Calculated properties

Cu self-adatom on Cu(111) with 25 at.% Co in the outermost layer by transition-state theory on RPBE with PBEsol's prefactor (remark: not checked against measurements; the added element's arrangement is assumed) -> rate per path of hopping in the easiest direction (25 °C) 1.8e+10 s⁻¹, rate per path of hopping in the easiest direction (100 °C) 4.6e+10 s⁻¹
lone copper atom on ruthenium (0001) carrying 25% of a monolayer of nitrogen by transition-state theory on r2SCAN+rVV10 with PBEsol's prefactor (remark: not checked against measurements; the slab's magnetism may be an artefact; the added element's arrangement is assumed) -> rate per path of hopping in the easiest direction (25 °C) 5.3e+09 s⁻¹, rate per path of hopping in the easiest direction (100 °C) 1.7e+10 s⁻¹, rate per path of hopping in the easiest direction (250 °C) 6.8e+10 s⁻¹